Computed values

- A-type La₂O₃, (Oᵢ–Hᵢ) defect complex, charge +1, at a 6-fold site of O, C1 symmetry, local vibrational mode: the 3rd highest of 4, mainly a stretch of O-O: r2SCAN (remark: its lab check passed, but had no case like this) harmonic ¹⁶O → ¹⁸O isotope shift for the defect O atom -25.3 cm-1, ν_harm(¹⁸O) − ν_harm(¹⁶O) for substitution of one oxygen atom 1.46 Å from the O of the defect -26.1 cm-1
- AlN(10-10), with one OH on each top Al and one H on each top N, band of the O-H stretch of weakly hydrogen-bonded OH bonded to Al (3 modes per cell) at the reacting site before the step O-H* + Hf(NMe2)4 → O-Hf(NMe2)3* + HNMe2, 0.9 nm² cell: r²SCAN+rVV10 intensity-weighted ⟨ν̃_harm⟩ 3751 cm-1, harmonic frequency ω of the deuterated analog (D for H) 2732 cm-1
- the aqueous cleavage of the In-N bond of InCl2(H2O)-NHIn(OH)2(H2O) (a cluster model of InN) by HF2⁻, 3 further explicit waters, etchant at 1 mol/L, a path on which the metal first binds the new group: ωB97M-V/SMD//B3LYP-D4 (remark: this method missed its lab check; the metal has fewer neighbors than in many solids, so may react far more easily than its film; the metal may hold too few waters; ωB97M-V's barriers on metals are below measured ones; forms with a further bridge, which can be much lower, were left out) Gibbs free energy barrier at 25 °C (largest rise from the reactants or any preceding minimum, including off-path minima) 69.3 kJ/mol, lg(k/s⁻¹) per bond from Eyring theory at 25 °C and c(etchant) = 1 mol/L 0.7
- the reaction Ni(CH3NC(CH3)NCH2)* → Ni* + CH3NC(CH3)NCH2* on Al-terminated NiAl(100): r²SCAN+rVV10//rev-vdW-DF2 (remark: this method puts whole depositions too far uphill) reaction energy with each species adsorbed separately -0.19 eV